First-principles data

Within r²SCAN, an In atom (neighbours O at 2.00, 2.07, 2.09 and 2.16 Å; nearest metal Zn at 3.13 Å; 2.24 Å from the defect) at an O vacancy (charge +2; the missing O was bonded to 2 In and 1 Zn; nearest metals Zn at 2.1 Å, In at 2.2 Å, In at 2.4 Å, Ga at 3.1 Å and Ga at 3.4 Å) in amorphous-phase InGaZnO$_{4}$ (remark: not checked against measurements; a learned potential made the glass; without the cell's charged background, about 0.2 eV higher per unit of positive charge; with the core hole its sign may differ) is found to have an initial-state In 1s binding-energy shift (relative to its element's mean in the defect-free film) of 0.45 eV and an initial-state In 1s binding-energy shift (relative to the same atom without the defect) of 0.78 eV.